1. thermal ALD of TiSi2 on Si-terminated C49-TiSi2(021) (axes a < c < b) from Ti(N(CH3)2)4, then SiH3CH3, doses: 10 Pa for 2 s then 100 Pa for 10 s, with 5 s purges: a mean-field microkinetic model on optB88-vdW//rev-vdW-DF2 (worse than guessing on published processes) (remark: this model missed its lab check; the model has no sink for the precursor's carbon, so any that stays limits growth; saturation is unsure, as dense layers rebuild the surface; no growth of TiSi2, with solid C favoured; that may be false, as this functional puts deposition too far uphill) net Si deposition per ALD cycle at 300 °C 0.00 atoms/nm², net Ti deposition per ALD cycle at 300 °C 0.00 atoms/nm², net Si deposition per ALD cycle at 400 °C 0.00 atoms/nm², net Ti deposition per ALD cycle at 400 °C 0.00 atoms/nm²
2. thermal ABC-type ALD of Ti5Si3 (A = TiCl4, B = SiH4, C = H2) on Si/Ti-terminated Ti5Si3(0001), doses: 10 Pa for 2 s then 100 Pa for 10 s then 100 Pa for 10 s, with 5 s purges: a mean-field microkinetic model on RPBE//rev-vdW-DF2 (worse than guessing on published processes) (remark: this model missed its lab check; some by-products' volatility is assumed; self-limited growth, off the film's composition) net Si deposition per ALD cycle at 300 °C 0.33 atoms/nm², net Ti deposition per ALD cycle at 300 °C 0.17 atoms/nm²